Calculated properties

According to rev-vdW-DF2, brucite-type H2FeO2 has a formation enthalpy of -1.0 eV atom⁻¹. Experimentally, it has a formation enthalpy of -569 kJ/mol (C6 type, 298.15 K).